With r2SCAN + spin-orbit coupling, we obtain for mobile electrons in BaMgPF (space group P4/nmm) a highest power factor over relaxation time (with a coefficient of at least 100 microvolt per K, 900 K) of 16 ×10¹⁰ W/(m K² s).

With r2SCAN+rVV10, we obtain for Mn2VSe6 (space group C2/m) (at 600 K) a median speed (heat carriers along the worst direction) of 1.5 km/s and a median lifetime (heat carriers along the worst direction) of 14 ps.